USbBi (space group P4/nmm, no. 129) (+2.4% (001) biaxial strain) was studied in GGA-PBEsol, where its net spin moment equals 0.00 μ_B/atom.